Formula, Space group, Case, Functional, Remark, Isotropic ¹³C hyperfine coupling constant [MHz], Anisotropic ¹³C HFC A_aniso (A∥ = A_iso + 2A_aniso) [MHz]
4H-SiC, P63mc, "O on C's site, 4H polytype, charge +1, spin 1/2, on the hexagonal site of C, about Cs symmetry, nucleus: C with 4 Si at 1.88 to 1.90 Å, 4.59 Å from the atom with the most spin, mean of 2 alike", r²SCAN on HSE06 geometries, in a test radical the isotropic part was over 25% off the all-electron value, 19.2, 0.99